First-principles data

monoclinic NiCoMnS₃ (space group P2₁/m) / r²SCAN+rVV10 / shear modulus G 22.5 GPa / Young's modulus (Y) 55.3 GPa / Poisson's ratio (μ) 0.23 / calculated density 4.43 g/cc / bulk modulus −V(∂P/∂V) 28.5 GPa / universal elastic anisotropy index 3.9
orthorhombic HfZr₂Rh₃ (space group Immm) / r2SCAN / formation energy per atom -0.9 eV per atom